Calculations on the (Te<sub>Si</sub>–Te<sub>Si</sub>) defect complex in silicon (Si) (charge +1, spin 1/2, about C3v symmetry, nucleus: Te with 3 Si at 2.57 Å, part of the defect, 4.18 Å from the atom with the most spin) with DFT-HSE06 (remark: probably depends on the cell's size; the isotropic part lacks core polarization; in a test radical the isotropic part was over 25% off the all-electron value) yield a Fermi contact hyperfine coupling of ¹²⁵Te of -215 MHz and an anisotropic ¹²⁵Te hyperfine constant b (A∥ = a + 2b) of -9.45 MHz.